Simulation summary

cubic PtAl in #198, free-standing 0.73 nm thick (100) film, film of 6 atomic layers, two mixed Al/Pt surfaces cut 0.92 Å above the underlying Al/Pt layer, top surface covered with an ordered oxygen adlayer of 4.2 atoms nm⁻² by RPBE on rescaled r2SCAN geometries (remark: not checked against measurements) -> energy of adsorption per oxygen atom from 1/2 O2, negative when bound, neglecting zero-point vibrations -2.39 eV